{"formula": "Si(111) with an on-top H monolayer (one per top Si) plus an additional 0.9 HCl per nm²", "case": "recoil ejection of SiCl from the surface, kick along the outward normal to the group SiCl as a whole, which has 3 Si-Si bonds to the surface and whose Si lies 2.24 Å below the highest atom, 1.15 nm² cell at 0 K, one trajectory after a recoil of 9.623 eV", "xc": "r²SCAN molecular dynamics", "perpendicular kinetic energy E_⊥ of SiCl at 9.68 fs [eV]": 8.70, "perpendicular kinetic energy E_⊥ of SiCl at 20.16 fs [eV]": 6.52, "perpendicular kinetic energy E_⊥ of SiCl at 33.91 fs [eV]": 3.99, "perpendicular kinetic energy E_⊥ of SiCl at 49.29 fs [eV]": 2.62, "perpendicular kinetic energy E_⊥ of SiCl at 69.09 fs [eV]": 1.66, "perpendicular kinetic energy E_⊥ of SiCl at 93.29 fs [eV]": 0.99}